First-principles data

monoclinic In5Cl3I2(100) (C2/m, no. 12), thickness t = 12.7 Å
functional: HSE06
average distance from each atom to its closest neighbor: 2.933 Å
geometric slab thickness excluding atomic radii: 11.34 Å
min. internuclear distance: 2.747 Å

cubic ZnAgScY(110) (F-43m, no. 216), thickness t = 4.9 Å
functional: r²SCAN
average distance from each atom to its closest neighbor: 2.811 Å
geometric slab thickness excluding atomic radii: 3.135 Å
min. internuclear distance: 2.754 Å

tetragonal AcSbOSe2 (P4/nmm, no. 129), two-dimensional (2D) nanosheet, 1 monolayer
functional: r²SCAN+D3(BJ)
average distance from each atom to its closest neighbor: 2.576 Å
thickness between the outermost atoms: 11.45 Å
lattice parameter along the a axis: 4.144 Å

tetragonal Pd2Ge(100) (I4/mmm, no. 139), thickness t = 13.9 Å
functional: r²SCAN
average distance from each atom to its closest neighbor: 2.497 Å
geometric slab thickness excluding atomic radii: 12.12 Å
min. internuclear distance: 2.451 Å

PbMg2S3, slab model of the (11-20) surface, approximately 8 Å thick, indexed in the ordered unit cell, with Hg on the outermost Pb sites
functional: PBEsol
average distance from each atom to its closest neighbor: 2.444 Å
thickness between the outermost atoms: 6.850 Å
nearest-neighbour separation between a substitutional atom and the host film: 2.312 Å

orthorhombic GaTi3(001) (Pmmn, no. 59), thickness t = 10.2 Å
functional: r²SCAN
average distance from each atom to its closest neighbor: 2.719 Å
geometric slab thickness excluding atomic radii: 8.736 Å
min. internuclear distance: 2.671 Å

tetragonal CdAg2SiS4(100) (I-42m, no. 121), thickness t = 13.8 Å
functional: r²SCAN
average distance from each atom to its closest neighbor: 2.258 Å
geometric slab thickness excluding atomic radii: 14.08 Å
min. internuclear distance: 2.079 Å

tetragonal BiZrY(100) (I4/mmm, no. 139), thickness t = 4.3 Å
functional: r²SCAN
average distance from each atom to its closest neighbor: 3.097 Å
geometric slab thickness excluding atomic radii: 2.465 Å
min. internuclear distance: 3.030 Å